Calculated properties

| Compound | Symmetry | Functional | Bulk modulus B_0 [GPa] |
|---|---|---|---|
| Sc6Ga2O | Fm-3m | SevenNet-0 (machine-learned potential) | 114 |
| Hf3AuN | Pm-3m | PET-OMat-S (machine-learned potential) | 171 |
| V6Au | R-3 | PBEsol | 199 |
| Sc2RuSn | P4/mmm | MACE-MPA-0 (machine-learned potential) | 77 |